Simulation summary

DD-r2SCAN predicts that a gallium substitutional on aluminum paired with the nitrogen vacancy in wurtzite AlN (P6₃mc, No. 186) (net spin moment: 1 μB for charge 0, 0 μB for charge -1, metastable defect configuration for charge 0) (remark: a lower electronic state was found; such values missed their lab check) has a classical (Franck-Condon) emission energy for radiative electron capture at charge 0 of 0.72 eV, a vertical absorption energy for exciting an electron from the defect at charge -1 to the conduction band of 2.37 eV, a vertical luminescence energy for valence-band hole capture, initial defect charge -1 of 4.28 eV and a vertical photoionisation energy for hole release from charge state 0 of 5.93 eV.